Relaxed structures from a DFT study of P in place of N at the 180° domain wall on (10-10) in wurtzite AlN

They can include metastable forms and reference structures, such as a clean host or a free molecule. Learned potentials proposed many of the starting structures, and made any amorphous part.

The defect with the wall at one place (Al216N215P), relaxed in r2SCAN+rVV10:
432
Lattice="14.9181 0 0 0 12.4148 0 -0.0006 1.5534 24.2525" pbc="T T T"
N 2.713 2.243 0.944
Al 4.633 2.243 0.949
N 7.684 2.243 0.942
Al 9.604 2.243 0.948
N 12.656 2.243 0.945
N 2.713 5.347 0.944
Al 4.633 5.347 0.95
N 7.684 5.346 0.942
Al 9.604 5.347 0.948
N 12.655 5.347 0.945
N 2.713 8.449 0.944
Al 4.633 8.449 0.949
N 7.684 8.45 0.942
Al 9.604 8.449 0.948
N 12.655 8.449 0.945
N 2.713 11.554 0.944
Al 4.633 11.554 0.949
N 7.684 11.554 0.942
Al 9.604 11.554 0.948
N 12.656 11.554 0.945
Al 14.575 2.243 0.954
Al 14.575 5.348 0.954
Al 14.575 8.448 0.954
Al 14.575 11.553 0.953
N 0.242 0.691 1.816
Al 2.13 0.691 1.804
N 5.216 0.691 1.815
Al 7.103 0.691 1.803
N 10.187 0.691 1.815
Al 12.073 0.691 1.805
N 0.242 3.795 1.817
Al 2.13 3.795 1.804
N 5.216 3.795 1.815
Al 7.103 3.795 1.803
N 10.186 3.794 1.815
Al 12.073 3.795 1.805
N 0.243 6.898 1.819
Al 2.13 6.898 1.804
N 5.216 6.898 1.815
Al 7.103 6.898 1.803
N 10.186 6.898 1.815
Al 12.073 6.898 1.806
N 0.242 10.001 1.815
Al 2.13 10.002 1.803
N 5.216 10.002 1.814
Al 7.103 10.002 1.803
N 10.186 10.002 1.814
Al 12.073 10.002 1.804
N 2.722 0.691 3.601
Al 4.618 0.691 3.609
N 7.694 0.691 3.602
Al 9.59 0.691 3.609
N 12.666 0.691 3.603
Al 14.562 0.691 3.609
N 2.722 3.794 3.602
Al 4.618 3.794 3.609
N 7.694 3.794 3.602
Al 9.59 3.794 3.61
N 12.666 3.795 3.603
Al 14.562 3.794 3.61
N 2.723 6.897 3.601
Al 4.618 6.898 3.609
N 7.694 6.898 3.602
Al 9.589 6.898 3.609
N 12.666 6.898 3.603
Al 14.562 6.897 3.61
N 2.722 10.003 3.6
Al 4.618 10.002 3.608
N 7.694 10.002 3.601
Al 9.59 10.002 3.609
N 12.666 10.002 3.602
Al 14.562 10.003 3.608
N 0.235 2.243 4.495
Al 2.131 2.243 4.488
N 5.208 2.243 4.496
Al 7.104 2.243 4.489
N 10.18 2.243 4.497
Al 12.076 2.243 4.49
N 0.235 5.346 4.495
Al 2.131 5.346 4.487
N 5.209 5.346 4.496
Al 7.104 5.346 4.489
N 10.18 5.346 4.497
Al 12.075 5.346 4.49
N 0.236 8.45 4.49
Al 2.132 8.45 4.485
N 5.209 8.45 4.494
Al 7.104 8.45 4.487
N 10.179 8.45 4.495
Al 12.075 8.45 4.488
N 0.235 11.554 4.494
Al 2.131 11.555 4.487
N 5.208 11.554 4.495
Al 7.104 11.554 4.488
N 10.18 11.554 4.496
Al 12.076 11.554 4.49
N 2.729 2.243 6.283
Al 4.616 2.243 6.294
N 7.702 2.243 6.284
Al 9.589 2.243 6.296
N 12.674 2.243 6.284
Al 14.561 2.243 6.292
N 2.73 5.345 6.281
Al 4.617 5.346 6.293
N 7.701 5.346 6.283
Al 9.588 5.346 6.295
N 12.673 5.346 6.285
Al 14.561 5.346 6.292
N 2.733 8.45 6.277
Al 4.619 8.45 6.291
N 7.7 8.45 6.282
Al 9.587 8.45 6.293
N 12.673 8.45 6.282
Al 14.56 8.45 6.284
N 2.73 11.555 6.281
Al 4.617 11.554 6.293
N 7.701 11.555 6.283
Al 9.588 11.555 6.295
N 12.673 11.554 6.284
Al 14.561 11.555 6.291
Al 2.145 0.691 7.147
Al 7.119 0.691 7.15
Al 2.145 3.795 7.148
N 0.229 6.902 7.14
Al 2.149 6.9 7.14
Al 7.119 6.899 7.149
Al 12.088 6.899 7.149
N 0.229 9.999 7.14
Al 2.149 10.001 7.14
Al 7.119 10.002 7.148
Al 12.088 10.001 7.148
N 0.226 0.692 7.151
N 5.199 0.691 7.155
N 10.171 0.691 7.157
Al 12.091 0.692 7.152
N 0.226 3.794 7.152
N 5.199 3.795 7.155
Al 7.119 3.795 7.15
N 10.171 3.795 7.157
Al 12.091 3.794 7.152
N 5.199 6.899 7.154
N 10.168 6.899 7.154
N 5.199 10.002 7.154
N 10.168 10.002 7.154
Al 0.32 0.692 9.028
N 2.242 0.69 9.025
Al 5.298 0.691 9.032
N 7.216 0.691 9.028
Al 10.27 0.691 9.035
N 12.189 0.693 9.03
Al 0.32 3.795 9.028
N 2.242 3.796 9.026
Al 5.298 3.795 9.032
N 7.217 3.795 9.028
Al 10.27 3.795 9.035
N 12.189 3.793 9.03
Al 0.323 6.907 9.012
N 2.244 6.902 9.017
Al 5.299 6.9 9.03
N 7.217 6.9 9.026
Al 10.267 6.9 9.032
N 12.184 6.901 9.024
Al 0.323 9.994 9.011
N 2.244 9.999 9.017
Al 5.299 10.001 9.03
N 7.217 10.001 9.026
Al 10.267 10.001 9.032
N 12.184 10 9.024
Al 2.822 2.243 9.886
N 4.71 2.243 9.896
Al 7.801 2.243 9.889
N 9.687 2.243 9.901
Al 12.771 2.243 9.899
N 14.66 2.243 9.9
N 4.715 5.349 9.896
Al 7.798 5.348 9.889
N 9.684 5.348 9.898
Al 2.829 5.352 9.877
Al 12.765 5.35 9.886
N 14.653 5.361 9.867
Al 2.827 8.451 9.884
N 4.715 8.451 9.9
Al 7.798 8.451 9.891
N 9.684 8.451 9.903
Al 12.767 8.451 9.888
N 14.657 8.451 9.889
Al 2.829 11.549 9.877
N 14.653 11.54 9.867
N 4.715 11.552 9.896
Al 7.798 11.553 9.889
N 9.684 11.553 9.898
Al 12.765 11.551 9.886
Al 0.342 5.38 11.642
Al 0.342 11.522 11.641
Al 0.34 2.243 11.7
N 2.242 2.243 11.692
Al 5.318 2.243 11.685
N 7.202 2.243 11.682
Al 10.276 2.243 11.699
N 12.178 2.243 11.701
Al 10.278 5.35 11.693
N 2.24 5.356 11.675
Al 5.316 5.354 11.69
N 7.205 5.355 11.686
N 12.173 5.352 11.684
Al 0.34 8.451 11.679
N 2.235 8.451 11.682
Al 5.313 8.451 11.694
N 7.206 8.451 11.688
Al 10.284 8.451 11.697
N 12.178 8.451 11.687
N 2.24 11.545 11.675
Al 5.316 11.547 11.69
N 7.205 11.547 11.686
N 12.173 11.549 11.684
Al 10.278 11.552 11.692
N 14.665 3.845 12.518
N 14.665 13.056 12.518
Al 2.855 3.804 12.558
N 4.742 3.797 12.575
Al 7.772 3.797 12.577
N 9.663 3.798 12.57
Al 12.759 3.804 12.59
Al 2.825 6.903 12.58
N 4.722 6.901 12.587
Al 7.794 6.901 12.585
N 9.69 6.9 12.588
Al 12.761 6.9 12.584
N 14.668 6.908 12.577
Al 2.825 9.999 12.58
N 4.722 10.001 12.587
Al 7.794 10 12.585
N 9.69 10.001 12.588
Al 12.761 10.001 12.584
N 14.668 9.994 12.577
Al 2.855 13.097 12.558
N 4.742 13.104 12.575
Al 7.772 13.104 12.577
N 9.663 13.103 12.57
Al 12.759 13.097 12.59
Al 0.438 4.02 14.248
Al 0.438 12.881 14.248
N 2.306 3.846 14.349
N 2.306 13.055 14.349
Al 5.295 3.792 14.384
N 7.201 3.795 14.382
Al 10.211 3.831 14.363
N 12.083 3.841 14.354
Al 0.34 6.942 14.374
N 2.24 6.909 14.376
Al 5.315 6.906 14.38
N 7.205 6.906 14.377
Al 10.276 6.902 14.383
N 12.172 6.903 14.378
Al 0.339 9.96 14.374
N 2.24 9.993 14.376
Al 5.315 9.996 14.38
N 7.205 9.996 14.377
Al 10.276 10 14.383
N 12.172 9.998 14.378
Al 5.295 13.109 14.384
N 7.201 13.107 14.382
Al 10.211 13.071 14.363
N 12.083 13.061 14.354
Al 2.767 2.244 15.28
N 4.695 2.244 15.281
Al 7.784 2.244 15.28
N 9.699 2.244 15.281
Al 12.419 2.244 15.28
P 14.636 2.243 15.286
Al 12.76 5.346 15.269
Al 2.856 5.372 15.285
N 4.743 5.358 15.286
Al 7.773 5.356 15.283
N 9.663 5.364 15.288
N 14.665 5.422 15.27
Al 2.829 8.451 15.281
N 4.723 8.451 15.282
Al 7.796 8.451 15.28
N 9.692 8.451 15.283
Al 12.76 8.451 15.277
N 14.658 8.451 15.285
Al 2.857 11.53 15.285
N 4.743 11.543 15.286
Al 7.773 11.546 15.283
N 9.663 11.537 15.288
N 14.665 11.479 15.27
Al 12.76 11.556 15.269
N 2.306 2.244 17.137
Al 5.295 2.244 17.073
N 7.202 2.244 17.074
Al 10.211 2.244 17.117
N 12.084 2.244 17.129
Al 0.337 5.34 17.072
N 2.241 5.344 17.072
Al 10.274 5.347 17.074
N 12.18 5.34 17.069
Al 5.315 5.358 17.081
N 7.203 5.356 17.078
Al 0.331 8.451 17.076
N 2.232 8.451 17.071
Al 5.309 8.451 17.076
N 7.207 8.451 17.074
Al 10.284 8.451 17.074
N 12.182 8.451 17.073
Al 5.315 11.544 17.081
N 7.203 11.546 17.078
Al 0.337 11.562 17.072
N 2.241 11.558 17.072
Al 10.274 11.555 17.074
N 12.18 11.562 17.069
Al 0.438 2.244 17.346
Al 2.857 3.815 17.994
N 4.743 3.806 17.981
Al 7.774 3.804 17.977
N 9.664 3.811 17.984
Al 12.761 3.788 17.978
Al 2.818 6.902 17.972
N 4.716 6.904 17.975
Al 7.8 6.902 17.972
N 9.696 6.901 17.972
Al 12.77 6.895 17.967
N 14.669 6.897 17.974
Al 2.818 10 17.973
N 4.716 9.998 17.975
Al 7.8 10 17.972
N 9.696 10.001 17.972
Al 12.77 10.007 17.967
N 14.669 10.005 17.974
Al 2.857 13.087 17.994
N 4.743 13.096 17.981
Al 7.774 13.098 17.977
N 9.664 13.091 17.984
Al 12.761 13.114 17.978
N 14.666 3.829 18.055
N 14.666 13.073 18.055
Al 0.338 3.822 19.827
N 2.24 3.802 19.782
Al 5.312 3.798 19.777
N 7.205 3.797 19.774
Al 10.275 3.799 19.771
N 12.174 3.799 19.774
Al 0.332 6.901 19.77
N 2.233 6.899 19.766
Al 5.308 6.902 19.767
N 7.207 6.901 19.764
Al 10.282 6.9 19.765
N 12.181 6.899 19.762
Al 0.332 10.002 19.77
N 2.233 10.003 19.766
Al 5.308 10.001 19.767
N 7.207 10.002 19.764
Al 10.282 10.002 19.765
N 12.181 10.004 19.762
Al 0.338 13.081 19.827
N 2.24 13.1 19.782
Al 5.312 13.104 19.777
N 7.205 13.106 19.774
Al 10.275 13.103 19.771
N 12.174 13.104 19.775
Al 2.829 2.244 20.665
N 4.722 2.244 20.664
Al 7.798 2.244 20.659
N 9.691 2.244 20.662
Al 12.767 2.244 20.66
N 14.669 2.244 20.682
Al 2.829 5.355 20.666
N 4.723 5.352 20.666
Al 7.799 5.35 20.657
N 9.693 5.352 20.665
Al 12.767 5.351 20.662
N 14.662 5.367 20.693
Al 2.825 8.451 20.656
N 4.72 8.451 20.662
Al 7.8 8.451 20.655
N 9.695 8.451 20.66
Al 12.771 8.451 20.653
N 14.666 8.451 20.664
Al 2.829 11.547 20.666
N 14.662 11.535 20.693
N 4.723 11.551 20.666
Al 7.799 11.552 20.657
N 9.693 11.551 20.665
Al 12.767 11.552 20.662
N 2.227 8.451 22.45
N 7.2 8.451 22.448
N 12.173 8.451 22.448
Al 0.34 2.244 22.478
N 2.228 2.244 22.457
Al 5.313 2.244 22.463
N 7.2 2.244 22.452
Al 10.284 2.244 22.461
N 12.172 2.244 22.455
Al 5.314 5.35 22.463
N 7.2 5.349 22.451
Al 10.284 5.349 22.462
N 12.17 5.35 22.455
Al 0.34 5.356 22.48
N 2.228 5.351 22.457
Al 0.338 8.451 22.462
Al 5.313 8.451 22.46
Al 10.285 8.451 22.459
Al 0.34 11.546 22.48
N 2.228 11.552 22.458
Al 5.314 11.553 22.463
N 7.2 11.554 22.451
Al 10.284 11.554 22.462
N 12.17 11.553 22.455
Al 2.812 3.797 23.32
N 4.731 3.797 23.324
Al 7.783 3.796 23.317
N 9.702 3.796 23.323
Al 12.755 3.797 23.32
N 14.676 3.799 23.331
Al 2.813 6.902 23.32
N 4.731 6.901 23.325
Al 7.784 6.901 23.317
N 9.702 6.901 23.324
Al 12.755 6.902 23.32
N 14.675 6.906 23.334
Al 2.812 10 23.32
N 4.731 10.002 23.325
Al 7.784 10.002 23.317
N 9.702 10.002 23.324
Al 12.755 10.001 23.32
N 14.675 9.997 23.334
Al 2.812 13.106 23.32
N 4.731 13.106 23.323
Al 7.783 13.106 23.317
N 9.702 13.107 23.323
Al 12.755 13.106 23.32
N 14.676 13.104 23.331

The defect with the wall at one place (Al216N215P), relaxed in r2SCAN+rVV10:
432
Lattice="14.9181 0 0 0 12.4148 0 -0.0006 1.5534 24.2525" pbc="T T T"
N 2.726 2.245 0.933
Al 4.643 2.244 0.941
N 7.693 2.244 0.934
Al 9.611 2.244 0.939
N 12.666 2.246 0.926
Al 14.587 2.251 0.92
N 2.726 5.344 0.933
Al 4.643 5.345 0.941
N 7.693 5.345 0.934
Al 9.611 5.345 0.939
N 12.666 5.343 0.926
Al 14.587 5.338 0.92
Al 4.64 8.45 0.944
N 7.693 8.45 0.936
Al 9.612 8.45 0.94
N 12.668 8.449 0.934
N 2.721 8.452 0.939
Al 14.59 8.45 0.936
N 2.721 11.552 0.939
Al 4.64 11.554 0.944
N 7.693 11.554 0.936
Al 9.612 11.554 0.94
N 12.668 11.555 0.934
Al 14.59 11.553 0.937
N 0.257 0.705 1.776
Al 2.144 0.694 1.795
N 5.225 0.692 1.807
Al 7.112 0.692 1.797
N 10.195 0.693 1.805
Al 12.081 0.696 1.786
N 0.253 3.795 1.797
Al 2.143 3.795 1.797
N 5.226 3.795 1.811
Al 7.112 3.795 1.799
N 10.195 3.795 1.809
Al 12.083 3.795 1.792
N 0.257 6.884 1.776
Al 2.144 6.895 1.795
N 5.225 6.897 1.807
Al 7.112 6.897 1.797
N 10.195 6.896 1.805
Al 12.081 6.893 1.786
N 0.25 10.002 1.809
Al 2.139 10.002 1.807
N 5.222 10.002 1.81
Al 7.109 10.002 1.797
N 10.2 10.002 1.804
Al 12.088 10.002 1.794
Al 14.568 0.724 3.55
Al 14.568 6.866 3.55
N 2.737 0.697 3.592
Al 4.631 0.694 3.601
N 7.705 0.699 3.594
Al 9.593 0.699 3.598
N 12.67 0.7 3.583
N 2.732 3.795 3.595
Al 4.626 3.795 3.605
N 7.703 3.795 3.597
Al 9.597 3.795 3.602
N 12.675 3.795 3.59
Al 14.57 3.795 3.588
N 2.737 6.893 3.592
Al 4.631 6.896 3.601
N 7.705 6.89 3.594
Al 9.593 6.891 3.598
N 12.67 6.889 3.583
N 2.731 10.002 3.609
Al 4.634 10.002 3.607
N 7.707 10.002 3.591
Al 9.592 10.002 3.593
N 12.668 10.002 3.601
Al 14.569 10.002 3.609
N 0.244 8.4 4.426
N 0.244 11.604 4.426
Al 2.148 2.244 4.493
N 5.219 2.244 4.497
Al 7.116 2.245 4.493
N 10.188 2.245 4.496
Al 12.085 2.247 4.489
N 0.242 2.252 4.485
N 0.242 5.338 4.485
Al 2.148 5.345 4.493
N 5.219 5.345 4.497
Al 7.116 5.344 4.493
N 10.188 5.345 4.496
Al 12.085 5.343 4.489
Al 2.151 8.441 4.499
N 5.247 8.447 4.478
Al 7.138 8.448 4.485
N 10.167 8.448 4.484
Al 12.055 8.441 4.466
Al 2.151 11.563 4.499
N 5.247 11.557 4.478
Al 7.138 11.556 4.485
N 10.167 11.556 4.484
Al 12.055 11.563 4.466
Al 14.472 8.226 6.156
Al 14.472 11.779 6.156
N 2.738 2.247 6.286
Al 4.634 2.246 6.292
N 7.704 2.25 6.286
Al 9.595 2.25 6.288
N 12.669 2.253 6.285
Al 14.57 2.286 6.282
N 2.738 5.342 6.286
Al 4.634 5.344 6.292
N 7.704 5.34 6.286
Al 9.595 5.34 6.288
N 12.669 5.337 6.285
Al 14.57 5.304 6.283
N 2.827 8.404 6.263
Al 4.699 8.415 6.271
N 12.604 8.399 6.258
N 7.708 8.45 6.29
Al 9.614 8.453 6.293
N 2.827 11.601 6.262
Al 4.699 11.59 6.271
N 7.708 11.554 6.29
Al 9.614 11.551 6.293
N 12.604 11.605 6.258
Al 2.149 0.69 7.178
N 5.247 0.709 7.197
Al 7.136 0.7 7.192
N 10.166 0.702 7.194
Al 12.053 0.716 7.193
N 0.245 0.767 7.178
N 0.251 3.795 7.193
Al 2.149 3.795 7.186
N 5.218 3.795 7.191
Al 7.113 3.795 7.189
N 10.186 3.795 7.191
Al 12.08 3.795 7.189
N 0.245 6.823 7.178
Al 2.149 6.9 7.178
N 5.247 6.881 7.197
Al 7.136 6.89 7.192
N 10.166 6.887 7.194
Al 12.053 6.874 7.194
P 0.275 10.002 7.194
Al 2.491 10.002 7.189
N 5.21 10.002 7.19
Al 7.126 10.002 7.189
N 10.214 10.002 7.19
Al 12.143 10.002 7.189
N 2.729 0.684 8.977
Al 4.635 0.691 8.982
N 7.707 0.7 8.987
Al 9.594 0.702 8.989
N 12.668 0.688 8.98
Al 14.573 0.684 8.98
N 2.727 3.795 8.982
Al 4.625 3.795 8.983
N 7.702 3.795 8.982
Al 9.6 3.795 8.985
N 12.678 3.795 8.979
Al 14.578 3.795 8.985
N 2.729 6.907 8.978
Al 4.635 6.899 8.983
N 7.707 6.89 8.987
Al 9.594 6.888 8.99
N 12.668 6.902 8.98
Al 14.573 6.906 8.981
N 2.826 10.002 9.039
Al 4.698 10.002 9.026
N 7.707 10.002 8.983
Al 9.615 10.002 8.981
N 12.604 10.002 9.045
Al 14.472 10.002 9.255
N 0.241 2.241 9.882
Al 2.139 2.239 9.876
N 5.213 2.245 9.881
Al 7.11 2.247 9.88
N 10.193 2.248 9.884
Al 12.091 2.246 9.881
N 0.241 5.349 9.882
N 5.213 5.345 9.881
Al 7.11 5.344 9.88
N 10.193 5.342 9.884
Al 12.091 5.344 9.881
Al 2.139 5.351 9.876
N 5.246 8.435 9.893
Al 7.135 8.442 9.886
N 10.166 8.44 9.89
Al 12.053 8.431 9.903
Al 2.148 8.458 9.887
Al 2.148 11.547 9.886
N 5.246 11.57 9.893
Al 7.135 11.563 9.886
N 10.166 11.565 9.889
Al 12.053 11.574 9.902
N 0.244 8.417 9.964
N 0.244 11.588 9.964
N 2.728 2.243 11.671
Al 4.627 2.244 11.674
N 7.702 2.244 11.672
Al 9.601 2.245 11.676
N 12.677 2.243 11.675
Al 14.577 2.245 11.678
N 2.728 5.348 11.671
Al 4.627 5.346 11.674
N 7.702 5.346 11.672
Al 9.601 5.345 11.676
N 12.677 5.347 11.675
Al 14.577 5.346 11.678
N 2.736 8.448 11.684
Al 4.634 8.447 11.68
N 7.704 8.45 11.683
Al 9.597 8.448 11.686
N 12.67 8.444 11.691
Al 14.572 8.425 11.736
N 2.736 11.557 11.683
Al 4.634 11.558 11.68
N 7.704 11.555 11.682
Al 9.597 11.557 11.686
N 12.67 11.561 11.691
Al 14.572 11.581 11.736
N 0.243 3.795 12.573
Al 2.138 3.795 12.562
N 5.214 3.795 12.569
Al 7.109 3.795 12.563
N 10.189 3.795 12.571
Al 12.085 3.795 12.565
N 0.247 6.879 12.602
Al 2.142 6.896 12.57
N 5.216 6.895 12.573
Al 7.11 6.896 12.566
N 10.187 6.894 12.574
Al 12.08 6.891 12.575
N 0.24 10.003 12.591
Al 2.142 10.003 12.569
N 5.218 10.003 12.571
Al 7.111 10.003 12.567
N 10.187 10.003 12.573
Al 12.08 10.003 12.573
N 0.247 13.126 12.601
Al 2.142 13.109 12.57
N 5.216 13.111 12.573
Al 7.11 13.109 12.566
N 10.187 13.111 12.574
Al 12.08 13.114 12.575
N 2.737 3.795 14.357
Al 4.624 3.795 14.368
N 7.709 3.795 14.357
Al 9.596 3.795 14.369
N 12.682 3.795 14.359
Al 14.571 3.795 14.371
N 2.739 6.897 14.364
Al 4.626 6.897 14.371
N 7.709 6.898 14.36
Al 9.596 6.897 14.372
N 12.681 6.896 14.366
Al 14.569 6.89 14.389
N 2.737 10.003 14.364
Al 4.625 10.003 14.37
N 7.71 10.003 14.36
Al 9.596 10.003 14.372
N 12.681 10.003 14.366
Al 14.569 10.003 14.387
N 2.739 13.108 14.364
Al 4.626 13.108 14.371
N 7.709 13.108 14.359
Al 9.595 13.108 14.372
N 12.681 13.109 14.366
Al 14.569 13.115 14.389
N 0.235 2.25 15.242
Al 2.154 2.245 15.229
N 5.207 2.245 15.232
Al 7.125 2.245 15.226
N 10.178 2.245 15.233
Al 12.097 2.246 15.229
N 0.235 5.341 15.242
Al 2.154 5.345 15.229
N 5.207 5.346 15.232
Al 7.125 5.346 15.226
N 10.178 5.346 15.233
Al 12.097 5.344 15.229
N 0.234 8.448 15.24
Al 2.155 8.45 15.229
N 10.178 8.45 15.232
Al 12.097 8.45 15.229
N 5.207 8.451 15.231
Al 7.126 8.45 15.226
N 0.234 11.557 15.24
Al 2.155 11.556 15.229
N 5.207 11.555 15.231
Al 7.126 11.555 15.226
N 10.178 11.556 15.232
Al 12.097 11.556 15.229
Al 0.336 2.245 17.116
N 2.255 2.244 17.107
Al 5.306 2.244 17.109
N 7.225 2.244 17.103
Al 10.277 2.244 17.111
N 12.196 2.244 17.105
Al 0.335 5.345 17.116
N 2.255 5.347 17.107
Al 5.306 5.347 17.109
N 7.225 5.347 17.103
Al 10.277 5.347 17.111
N 12.196 5.346 17.105
Al 0.335 8.451 17.115
N 2.254 8.451 17.106
Al 5.306 8.451 17.109
N 7.225 8.451 17.103
Al 10.277 8.451 17.11
N 12.196 8.451 17.105
Al 0.335 11.556 17.115
N 2.254 11.555 17.107
Al 5.306 11.555 17.109
N 7.225 11.555 17.103
Al 10.277 11.555 17.11
N 12.197 11.555 17.105
Al 2.837 3.795 17.967
N 4.724 3.795 17.977
Al 7.807 3.795 17.964
N 9.694 3.795 17.976
Al 12.78 3.795 17.966
N 14.667 3.795 17.98
Al 2.837 6.899 17.966
N 4.723 6.899 17.975
Al 7.807 6.899 17.964
N 9.694 6.899 17.975
Al 12.78 6.899 17.964
N 14.667 6.899 17.976
Al 2.837 10.003 17.966
N 4.723 10.003 17.976
Al 7.807 10.003 17.964
N 9.694 10.003 17.976
Al 12.78 10.003 17.965
N 14.667 10.003 17.977
Al 2.837 13.107 17.966
N 4.723 13.107 17.976
Al 7.807 13.107 17.964
N 9.694 13.107 17.976
Al 12.78 13.107 17.965
N 14.668 13.107 17.978
Al 0.348 3.795 19.771
N 2.244 3.795 19.765
Al 5.32 3.795 19.771
N 7.215 3.795 19.763
Al 10.291 3.795 19.77
N 12.187 3.795 19.763
Al 0.348 6.9 19.769
N 2.244 6.9 19.764
Al 5.32 6.9 19.77
N 7.215 6.9 19.762
Al 10.292 6.9 19.769
N 12.188 6.9 19.762
Al 0.348 10.004 19.77
N 2.244 10.003 19.764
Al 5.32 10.003 19.771
N 7.216 10.003 19.763
Al 10.292 10.003 19.77
N 12.188 10.004 19.762
Al 0.348 13.107 19.771
N 2.244 13.107 19.764
Al 5.32 13.106 19.771
N 7.216 13.107 19.763
Al 10.292 13.107 19.77
N 12.188 13.106 19.763
Al 7.806 2.244 20.65
Al 12.778 2.243 20.649
Al 2.835 5.348 20.649
Al 7.805 5.348 20.648
Al 12.778 5.348 20.646
Al 7.806 8.451 20.649
Al 12.778 8.452 20.648
Al 12.778 11.555 20.649
Al 2.834 2.243 20.651
N 4.73 2.244 20.658
N 9.701 2.244 20.657
N 14.675 2.243 20.656
N 4.73 5.348 20.656
N 9.7 5.348 20.655
N 14.674 5.348 20.651
Al 2.834 8.452 20.651
N 4.73 8.451 20.657
N 9.701 8.451 20.656
N 14.675 8.452 20.655
Al 2.834 11.555 20.651
N 4.73 11.555 20.658
Al 7.806 11.555 20.65
N 9.701 11.555 20.657
N 14.675 11.555 20.656
N 2.236 2.244 22.446
N 7.208 2.244 22.444
N 12.179 2.243 22.442
Al 0.35 5.348 22.445
N 2.237 5.348 22.443
N 7.209 5.348 22.443
N 12.177 5.348 22.438
N 2.236 8.451 22.446
N 7.208 8.452 22.444
N 12.179 8.453 22.442
N 2.236 11.555 22.445
N 7.208 11.555 22.445
N 12.18 11.555 22.444
Al 0.349 2.243 22.453
Al 5.321 2.243 22.456
Al 10.292 2.244 22.455
Al 5.322 5.348 22.454
Al 10.291 5.348 22.453
Al 0.349 8.452 22.452
Al 5.321 8.452 22.456
Al 10.292 8.452 22.454
Al 0.349 11.555 22.453
Al 5.32 11.555 22.457
Al 10.293 11.555 22.455
Al 2.822 3.797 23.31
N 4.741 3.797 23.316
Al 7.79 3.796 23.309
N 9.71 3.796 23.315
Al 12.761 3.797 23.301
N 14.68 3.799 23.302
Al 2.822 6.899 23.309
N 4.741 6.899 23.316
Al 7.79 6.899 23.309
N 9.71 6.899 23.315
Al 12.761 6.898 23.301
N 14.68 6.897 23.301
Al 2.819 10.004 23.313
N 4.738 10.003 23.318
Al 7.791 10.003 23.311
N 9.711 10.003 23.316
Al 12.765 10.003 23.308
N 14.684 10.004 23.312
Al 2.819 13.106 23.314
N 4.739 13.107 23.318
Al 7.791 13.107 23.311
N 9.71 13.107 23.316
Al 12.765 13.107 23.308
N 14.684 13.106 23.313
